crystal	space group	case	theory	remark	ΔH_f [eV/atom]
3R-NbS2	-	sheet, 1 layer	r2SCAN+D3(BJ)	-	-1.18
LaNd3Zr4O14	R-3m	-	MACE-MPA-0 (machine-learned potential)	-	-3.59
Co2NiSi6	I4/mmm	-	DFT-PBE	doubtful: it includes the strain energy of another functional's geometry	-0.45
CoNiGe2Si2	R3m	-	DFT-PBEsol	-	-0.34
YCuAs2	P4/nmm	-	vdW-DF	doubtful: it includes the strain energy of another functional's geometry	-0.73
ordered Sn0.125Si0.375Ge0.5	I-42m	-	optB88-vdW	doubtful: it includes the strain energy of another functional's geometry	0.07
YScN2	P4/mmm	-	AM05	doubtful: it includes the strain energy of another functional's geometry	-2.00
ordered InAl0.5Ga0.5O3	R3	-	RPBE	-	-1.84
NbVN2	P-6m2	-	DFT-PBE	-	-1.12
MoSeTe	P63mc	sheet, 1 layer	PET-OMat-S+D3(BJ) (machine-learned potential)	-	-0.34
HfWFe4	P63mc	-	PET-OMat-S (machine-learned potential)	-	-0.12
NbSe2	P63/mmc	-	PET-OMat-S (machine-learned potential)	doubtful: it includes the strain energy of another functional's geometry	-0.82
Bi3SbTe6	Pm	sheet, 1 layer	MACE-MPA-0+D3(BJ) (machine-learned potential)	-	-0.13
GeSb2Se4	R3m	-	r2SCAN+rVV10	-	-0.23
YLuO3	R32	-	DFT-r2SCAN	-	-3.87
InBiSb6Te12	Pm	-	PBE+D3(BJ)	-	-0.15